CrFe4LiO8 in #12; PBE+U; maximum magnetic moment on an individual atom: 3.85 Bohr magnetons; saturation magnetic polarisation J_s: 0.24 T; energetic preference for ferromagnetism over the lowest-lying alternative ordering: -259 meV per magnetic atom; vs lab value: Li0.5Fe2Cr0.5O4 (alloy, spinel): saturation moment per atom 0.231 μB
CaAlGe in I41md; r2SCAN; calculated density: 3.43 g/cm³; crystal binding energy relative to isolated atoms: 3.70 eV/atom; DOS at E_F: 0.34 per eV per atom
Al7Rh6 in #166; r2SCAN; E_f: -1.08 eV/atom
GaRu4W2Sb in #123; r2SCAN; E_f: 0.02 eV/atom
Gd3CBr3 in #214; r2SCAN+rVV10; E_f: -1.51 eV/atom
SrSiTeO6 in #149; an optimally tuned hybrid (PBE-based); tuned fraction of short-range exact exchange: 28.9 %; spatial spread of the Wannier orbital on which the hybrid functional is tuned: 0.92 Å²
Np2Ir3Pb in P63/mmc; r2SCAN; net spin moment: 0.00 μB/atom
cubic trivanadium silicide; PBE; E_f: -0.47 eV/atom; vs lab value: formation enthalpy -154.9 kJ/mol (cubic)
CuCa3Sr in #63; r2SCAN; volume per atom: 37.2 Å^3/atom
strontium diazenide in #139; r2SCAN; maximum magnetic moment on an individual atom: 0.27 Bohr magnetons; saturation magnetic polarisation J_s: 0.00 T; spin polarization ratio at the Fermi energy (absolute value): 0.0 %; energetic preference for ferromagnetism over the lowest-lying alternative ordering: -65 meV per magnetic atom
LaYSi2O7 in C2; r2SCAN; net spin moment: 0.00 μB/atom
GaV3H2 in #40; r2SCAN; calculated density: 6.33 g/cm³; signed distance to the hull of all other phases (positive above): -28 meV per atom; crystal binding energy relative to isolated atoms: 3.89 eV/atom; DOS at E_F: 0.26 per eV per atom